Computed values

* La5P4Te (Immm): r²SCAN+rVV10 number of 5d electrons per lanthanum atom in filled states 2.0, number of 4f electrons per lanthanum atom in filled states 0.2, barycentre of the filled part of the La 4f band referenced to the Fermi energy -2.07 eV, number of 3p electrons per phosphorus atom in filled states 3.9, barycentre of the filled part of the P 3p band referenced to the Fermi energy -2.26 eV, number of 5s electrons per tellurium atom in filled states 1.5
* Rb2BaCdF6 (rubidium barium cadmium fluoride) (P21/c): DFT (r2SCAN) number of 4p electrons per rubidium atom in filled states 6.0, VBM-referenced center of mass of the occupied Rb 4p partial DOS -7.71 eV, number of 5p electrons per barium atom in filled states 5.9, VBM-referenced center of mass of the occupied Ba 5p partial DOS -9.07 eV, number of 4d electrons per cadmium atom in filled states 10, VBM-referenced center of mass of the occupied Cd 4d partial DOS -4.60 eV
* ErAlGe (Cmcm): DFT (r2SCAN) number of 5d electrons per erbium atom in filled states 2.2, barycentre of the filled part of the Er 5d band referenced to the Fermi energy -2.54 eV, number of 3p electrons per aluminum atom in filled states 2.0, barycentre of the filled part of the Al 3p band referenced to the Fermi energy -4.08 eV, number of 4s electrons per germanium atom in filled states 1.3, barycentre of the filled part of the Ge 4s band referenced to the Fermi energy -8.86 eV
* Al2B2O7Sr (R-3c): DFT (r2SCAN) number of 3p electrons per aluminum atom in filled states 0.7, VBM-referenced center of mass of the occupied Al 3p partial DOS -3.31 eV, number of 2p electrons per boron atom in filled states 1.0, VBM-referenced center of mass of the occupied B 2p partial DOS -4.50 eV, number of 2p electrons per oxygen atom in filled states 5.1, VBM-referenced center of mass of the occupied O 2p partial DOS -2.59 eV
* BaLaMn2O5 (P4/mmm): r²SCAN+U number of 5p electrons per barium atom in filled states 5.9, barycentre of the filled part of the Ba 5p band referenced to the Fermi energy -12.52 eV, number of 5d electrons per lanthanum atom in filled states 1.2, barycentre of the filled part of the La 5d band referenced to the Fermi energy -4.29 eV, number of 4f electrons per lanthanum atom in filled states 0.3, barycentre of the filled part of the La 4f band referenced to the Fermi energy -3.08 eV
* Ge3Ni2S3 (R-3): DFT (r2SCAN) number of 3d electrons per nickel atom in filled states 8.7, barycentre of the filled part of the Ni 3d band referenced to the Fermi energy -2.96 eV, number of 4s electrons per germanium atom in filled states 1.6, barycentre of the filled part of the Ge 4s band referenced to the Fermi energy -8.63 eV, number of 4p electrons per germanium atom in filled states 2.3, number of 3p electrons per sulfur atom in filled states 4.5
* Mn-Pd-Ag compound MnPd3Ag (P21/m): DFT (r2SCAN) number of 3d electrons per manganese atom in filled states 5.4, barycentre of the filled part of the Mn 3d band referenced to the Fermi energy -3.21 eV, number of 4d electrons per palladium atom in filled states 9.5, barycentre of the filled part of the Pd 4d band referenced to the Fermi energy -2.54 eV, number of 4d electrons per silver atom in filled states 9.8, barycentre of the filled part of the Ag 4d band referenced to the Fermi energy -4.69 eV
* K3O8P2Sr (C2/m): DFT (r2SCAN) number of 3p electrons per potassium atom in filled states 6.0, VBM-referenced center of mass of the occupied K 3p partial DOS -11.45 eV, number of 3p electrons per phosphorus atom in filled states 1.0, VBM-referenced center of mass of the occupied P 3p partial DOS -4.38 eV, number of 2p electrons per oxygen atom in filled states 5.1, VBM-referenced center of mass of the occupied O 2p partial DOS -2.18 eV
* Sr2Ir3PtSn4 (P-4m2): DFT (r2SCAN) number of 5d electrons per iridium atom in filled states 8.3, barycentre of the filled part of the Ir 5d band referenced to the Fermi energy -2.49 eV, number of 5d electrons per platinum atom in filled states 9.1, barycentre of the filled part of the Pt 5d band referenced to the Fermi energy -3.55 eV, number of 5s electrons per tin atom in filled states 1.5, barycentre of the filled part of the Sn 5s band referenced to the Fermi energy -7.98 eV
* Y5Pt2Ge5 (yttrium platinum germanide) (C2/m): DFT (r2SCAN) number of 4p electrons per germanium atom in filled states 3.0, barycentre of the filled part of the Ge 4p band referenced to the Fermi energy -2.54 eV
* FeAu2InO6 (C2/c): r²SCAN+U number of 5p electrons per indium atom in filled states 0.7, VBM-referenced center of mass of the occupied In 5p partial DOS -4.07 eV, number of 2p electrons per oxygen atom in filled states 5.0, VBM-referenced center of mass of the occupied O 2p partial DOS -3.50 eV
* Sc7GaI12 (scandium gallium iodide) (R-3): r²SCAN+rVV10 number of 3d electrons per scandium atom in filled states 1.8, VBM-referenced center of mass of the occupied Sc 3d partial DOS -2.61 eV, number of 4s electrons per gallium atom in filled states 1.3, VBM-referenced center of mass of the occupied Ga 4s partial DOS -6.62 eV, number of 4p electrons per gallium atom in filled states 2.9, VBM-referenced center of mass of the occupied Ga 4p partial DOS -1.74 eV
* NTe2O7 (Pnma): r²SCAN+rVV10 number of 2p electrons per nitrogen atom in filled states 1.7, barycentre of the filled part of the N 2p band referenced to the Fermi energy -8.01 eV, number of 5s electrons per tellurium atom in filled states 1.4, barycentre of the filled part of the Te 5s band referenced to the Fermi energy -8.44 eV, number of 5p electrons per tellurium atom in filled states 1.8, barycentre of the filled part of the Te 5p band referenced to the Fermi energy -4.46 eV
* H2BOF3·H2O (P21/c): r²SCAN+rVV10 number of 2p electrons per fluorine atom in filled states 5.5, VBM-referenced center of mass of the occupied F 2p partial DOS -2.24 eV
* Sc-Ag-Ga compound Sc2Ag2Ga3 (Cmcm): DFT (r2SCAN) number of 3d electrons per scandium atom in filled states 1.8, barycentre of the filled part of the Sc 3d band referenced to the Fermi energy -1.60 eV, number of 4d electrons per silver atom in filled states 9.7, barycentre of the filled part of the Ag 4d band referenced to the Fermi energy -5.44 eV, number of 4s electrons per gallium atom in filled states 1.2, barycentre of the filled part of the Ga 4s band referenced to the Fermi energy -6.87 eV
* Ba-Cu-Au compound Ba2CuAu2 (C2/m): DFT (r2SCAN) number of 5p electrons per barium atom in filled states 6.0, barycentre of the filled part of the Ba 5p band referenced to the Fermi energy -14.11 eV, number of 3d electrons per copper atom in filled states 9.9, barycentre of the filled part of the Cu 3d band referenced to the Fermi energy -2.59 eV, number of 5d electrons per gold atom in filled states 9.8, barycentre of the filled part of the Au 5d band referenced to the Fermi energy -4.64 eV
* Cu9Ga2Ge (copper gallium germanide) (P4/mmm): DFT (r2SCAN) number of 3d electrons per copper atom in filled states 9.7, barycentre of the filled part of the Cu 3d band referenced to the Fermi energy -3.44 eV, number of 4s electrons per gallium atom in filled states 1.3, barycentre of the filled part of the Ga 4s band referenced to the Fermi energy -7.25 eV, number of 4p electrons per gallium atom in filled states 2.8, barycentre of the filled part of the Ga 4p band referenced to the Fermi energy -4.16 eV
* CsAcS2 (cesium actinium sulfide) (R-3m): r²SCAN+rVV10 number of 5p electrons per cesium atom in filled states 5.9, VBM-referenced center of mass of the occupied Cs 5p partial DOS -7.41 eV, number of 6d electrons per actinium atom in filled states 1.7, number of 5f electrons per actinium atom in filled states 0.5, VBM-referenced center of mass of the occupied Ac 5f partial DOS -1.74 eV, number of 3p electrons per sulfur atom in filled states 4.9
* K3PuNb2O9 (potassium plutonium niobium oxide) (P-3m1): r²SCAN+U number of 3p electrons per potassium atom in filled states 5.9, VBM-referenced center of mass of the occupied K 3p partial DOS -11.50 eV, number of 6d electrons per plutonium atom in filled states 1.6, VBM-referenced center of mass of the occupied Pu 6d partial DOS -3.13 eV, number of 5f electrons per plutonium atom in filled states 4.6, VBM-referenced center of mass of the occupied Pu 5f partial DOS -1.86 eV
* Mg-Pt-In compound Mg4Pt2In3 (C2/m): DFT (r2SCAN) number of 5d electrons per platinum atom in filled states 9.2, barycentre of the filled part of the Pt 5d band referenced to the Fermi energy -3.64 eV, number of 5s electrons per indium atom in filled states 1.4, barycentre of the filled part of the In 5s band referenced to the Fermi energy -5.97 eV, number of 5p electrons per indium atom in filled states 2.8, barycentre of the filled part of the In 5p band referenced to the Fermi energy -3.13 eV
* La-Cd-Tl-In compound La4Cd2TlIn (R-3m): DFT (r2SCAN) number of 5d electrons per lanthanum atom in filled states 2.3, barycentre of the filled part of the La 5d band referenced to the Fermi energy -1.56 eV, number of 4f electrons per lanthanum atom in filled states 0.1, barycentre of the filled part of the La 4f band referenced to the Fermi energy -0.96 eV, number of 4d electrons per cadmium atom in filled states 9.9, barycentre of the filled part of the Cd 4d band referenced to the Fermi energy -9.04 eV
* Sc5Zr4 (I4/mmm): DFT (r2SCAN) number of 3d electrons per scandium atom in filled states 1.8, barycentre of the filled part of the Sc 3d band referenced to the Fermi energy -1.07 eV, number of 4d electrons per zirconium atom in filled states 3.3, barycentre of the filled part of the Zr 4d band referenced to the Fermi energy -1.13 eV
* C6H4BF3O2 (P21/c): r²SCAN+rVV10 number of 2p electrons per oxygen atom in filled states 4.9, VBM-referenced center of mass of the occupied O 2p partial DOS -4.19 eV, number of 2p electrons per fluorine atom in filled states 5.3, VBM-referenced center of mass of the occupied F 2p partial DOS -5.56 eV
* V-Al compound VAl2 (I41/amd): DFT (r2SCAN) number of 3d electrons per vanadium atom in filled states 4.2, barycentre of the filled part of the V 3d band referenced to the Fermi energy -1.76 eV, number of 3p electrons per aluminum atom in filled states 2.3, barycentre of the filled part of the Al 3p band referenced to the Fermi energy -4.15 eV